Calculated properties

orthorhombic Ni4PtGeSi2 (Pmm2, #25), 2/2 SL by PET-OMat-S (machine-learned potential) => enthalpy of formation -0.3 eV/atom
rhombohedral Bi2AlRuO6 (R3, #146), 1/1 SL by MACE-MPA-0 (machine-learned potential) => enthalpy of formation -1.6 eV/atom
tetragonal ordered Al0.5Ga0.5P (P-4m2, #115), 3/3 SL by DFT (PBEsol) (remark: doubtful) => average electron effective mass 0.35 m₀
tetragonal Pb2Sn2Se2TeS (P4/mmm, #123), 2/2 SL by PW91 (remark: doubtful: it includes the strain energy of another functional's geometry) => enthalpy of formation -0.5 eV/atom
CdZnTe2 (I-42d) by DFT (PBEsol) => enthalpy of formation -0.4 eV/atom
InGa2AlAs2P2 (Pm), 1 + 1 superlattice by DFT (PBEsol) => mean bond length at the As site for 4-fold coordination 2.481 angstrom, mean bond length at the P site for 4-fold coordination 2.429 angstrom
1T-TiSe2 (P-3m1, #164) by PBE+D3(BJ) => DOS near EF (about ±0.4 eV) 0.329 states/eV per atom
Hf3Zr3C2N2 (Pm), 1 + 1 superlattice by PET-OMat-S (machine-learned potential) => bulk modulus 168 GPa